Computed values

DFT (PBEsol) gives interstitial H at the (-111) twin boundary in monoclinic HfO2 (defect charge -1, 1 atom per 1.32 nm² of GB plane) (remark: not checked against measurements; no finite-size charge correction; the two grains differ in potential) a lowest segregation energy relative to an interstitial site in bulk HfO₂ (negative = favored) of -1.49 eV.